First-principles data

Compound	Space group	System	Functional	Remark	Result
scandium tungsten nitride ScWN3	P21/m	V(W)	r²SCAN with HSE06 band edges	further charges may be stable	classical barrier to nonradiative capture (hole capture at charge +1) 0.30 eV
InNbO4	C2/m	Nb on In's site	r²SCAN with HSE06 band edges	-	classical barrier to nonradiative capture (hole capture at charge +1) 4.25 eV
scandium niobium oxide Sc11Nb3O24	P1	Sc(i)	r²SCAN with HSE06 band edges	further charges may be stable	classical barrier to nonradiative capture (hole capture at charge +2) 2.98 eV
orthorhombic perovskite bismuth indate	Pna21	N(O), site 4a at 0.05 0.61 0.46	r²SCAN with HSE06 band edges	-	classical barrier to nonradiative capture (electron capture at charge 0) 1.93 eV
anatase TiO2	I41/amd	interstitial Au	r²SCAN with HSE06 band edges	further charges may be stable	classical barrier to nonradiative capture (hole capture at charge +1) 0.37 eV
titanium orthosilicate	F-43m	Nb(Ti)	r²SCAN with HSE06 band edges	further charges may be stable	classical barrier to nonradiative capture (hole capture at charge 0) 3.02 eV
LiPrO2	P21/c	Fe on Li's site	r²SCAN with HSE06 band edges	further charges may be stable	classical barrier to nonradiative capture (electron capture at charge +2) 0.67 eV
cubic strontium titanate	-	Zr(Sr)	DD-RSH-CAM	further charges may be stable; The perfect crystal gains by a distortion that a defect or a carrier set off in another calculation, so it is probably unstable at 0 K, and these numbers are for the undistorted form	classical barrier to nonradiative capture (hole capture at charge +1) 1.99 eV